DFT results

rutile MoO2 (P42/mnm), +3.6% shear strain between [110] and [001] | DFT-PBEsol | frequency of the lowest Γ-point optical mode (negative values denote imaginary frequencies) 145.0 1/cm
Mg2SnSiN4 (I-42m) | PET-OMAD-S (machine-learned potential) | frequency of the lowest Γ-point optical mode (negative values denote imaginary frequencies) 205.8 1/cm | average lattice thermal conductivity at 300 K 45.09 W/(m K) | κL (⊥ c, 300 K) 48.94 W/(m K) | c-axis component of the lattice thermal conductivity tensor at 300 K 37.38 W/(m K) | mean κ_lat of the monoisotopic crystal at T = 300 K 50.26 W/(m K)
HIrS2 (P3m1) | PET-OMat-S (machine-learned potential) | frequency of the lowest Γ-point optical mode (negative values denote imaginary frequencies) 293.9 1/cm
NiZnF4 (I-4) | DFT-PBEsol (remark: doubtful) | frequency of the lowest Γ-point optical mode (negative values denote imaginary frequencies) -1103 1/cm
Zn2Cd3SSe4 (Imm2) | Stillinger-Weber (force field) | frequency of the lowest Γ-point optical mode (negative values denote imaginary frequencies) 65.31 1/cm
CdZnSeTe (P3m1) | Stillinger-Weber (force field) | frequency of the lowest Γ-point optical mode (negative values denote imaginary frequencies) 39.85 1/cm
HfZr2Co6Sn3 (Immm) | PET-OMat-S (machine-learned potential) | frequency of the lowest Γ-point optical mode (negative values denote imaginary frequencies) 105.0 1/cm
YScGe2O7 (C2) | DFT-PBEsol | frequency of the lowest Γ-point optical mode (negative values denote imaginary frequencies) 79.19 1/cm | average ε∞ 3.770 | directionally averaged long-wavelength refractive index 1.942
La2Ag2Al (Immm) | DFT-r2SCAN | frequency of the lowest Γ-point optical mode (negative values denote imaginary frequencies) 60.38 1/cm
β′-MoO3, +2.25% shear strain between [010] and [001] | DFT-PBEsol | frequency of the lowest Γ-point optical mode (negative values denote imaginary frequencies) 17.51 1/cm | average ε∞ 6.184 | directionally averaged long-wavelength refractive index 2.487 [expt.: unstrained MoO3 (Pnma): electronic permittivity = 5.31, refractive index = 2.3]
BaNiLiGa (R3m) | DFT-r2SCAN | frequency of the lowest Γ-point optical mode (negative values denote imaginary frequencies) 36.37 1/cm
Be2CdZnS4 (P3m1) | GAM | frequency of the lowest Γ-point optical mode (negative values denote imaginary frequencies) 48.07 1/cm | average ε∞ 5.124 | directionally averaged long-wavelength refractive index 2.264 | birefringence n∥ − n⊥ relative to the optic axis 0.100
VBiTe (Pmn21) | DFT-r2SCAN (remark: not the ground state) | frequency of the lowest Γ-point optical mode (negative values denote imaginary frequencies) 48.46 1/cm
BaCaNi (P21/m), +1% uniaxial strain along [100] | GAM | frequency of the lowest Γ-point optical mode (negative values denote imaginary frequencies) 51.02 1/cm
In3Al2P2As3 (R3m) | MACE-MPA-0 (machine-learned potential) | frequency of the lowest Γ-point optical mode (negative values denote imaginary frequencies) 35.79 1/cm
ZrNbAs (I4/mmm) | PET-OMat-S (machine-learned potential) | frequency of the lowest Γ-point optical mode (negative values denote imaginary frequencies) 106.0 1/cm
B2 AuMg (Pm-3m), +2.25% biaxial strain in the (001) plane | DFT-PBEsol | frequency of the lowest Γ-point optical mode (negative values denote imaginary frequencies) 195.7 1/cm
Na2LiInI4 (I4/mmm) | DFT-PBEsol | frequency of the lowest Γ-point optical mode (negative values denote imaginary frequencies) -94.80 1/cm | average ε∞ 5.303 | directionally averaged long-wavelength refractive index 2.303
Ba4SrTe5 (I4/mmm) | PET-OMat-S (machine-learned potential) | frequency of the lowest Γ-point optical mode (negative values denote imaginary frequencies) 25.59 1/cm
MgVO3 (Cmcm) | HISS | frequency of the lowest Γ-point optical mode (negative values denote imaginary frequencies) 103.7 1/cm
SrCuCl4 (I4/mcm) | SevenNet-l3i5 (machine-learned potential) (remark: not the ground state) | frequency of the lowest Γ-point optical mode (negative values denote imaginary frequencies) 55.10 1/cm
Hg2ZnSSe2 (P3m1) | DFT-PBEsol | frequency of the lowest Γ-point optical mode (negative values denote imaginary frequencies) 16.86 1/cm
wurtz-stannite Cu2CdSiSe4, +3% uniaxial strain along [010] | SevenNet-l3i5 (machine-learned potential) | frequency of the lowest Γ-point optical mode (negative values denote imaginary frequencies) 39.64 1/cm
MgAg2Cu (I4/mmm), -1.2% biaxial strain in the (110) plane | DFT-HSE06 | frequency of the lowest Γ-point optical mode (negative values denote imaginary frequencies) 88.86 1/cm
Cd3ZnSe2Te2 (R3m) | Stillinger-Weber (force field) | frequency of the lowest Γ-point optical mode (negative values denote imaginary frequencies) 40.91 1/cm
CaZrPbO5 (P-1), +1.2% uniaxial strain along [100] | DFT-PBEsol | frequency of the lowest Γ-point optical mode (negative values denote imaginary frequencies) 63.86 1/cm | average ε∞ 5.380 | directionally averaged long-wavelength refractive index 2.319
Sb3InSe2S2Te2 (Cm) | rVV10 | frequency of the lowest Γ-point optical mode (negative values denote imaginary frequencies) 37.22 1/cm
Hf2SSeTe2 (Imm2) | DFT-r2SCAN | frequency of the lowest Γ-point optical mode (negative values denote imaginary frequencies) 43.18 1/cm
Zr2Fe2Al (Immm) | DFT (LDA) | frequency of the lowest Γ-point optical mode (negative values denote imaginary frequencies) 147.9 1/cm
PdCuZn2 (P4/mmm) | DFT-r2SCAN | frequency of the lowest Γ-point optical mode (negative values denote imaginary frequencies) 117.0 1/cm
Hg4SSeTe2 (I-42m), +1.2% uniaxial strain along [110] | DFT-r2SCAN | frequency of the lowest Γ-point optical mode (negative values denote imaginary frequencies) 12.75 1/cm
Ga5As4Sb (Imm2) | DFT-r2SCAN | frequency of the lowest Γ-point optical mode (negative values denote imaginary frequencies) 57.74 1/cm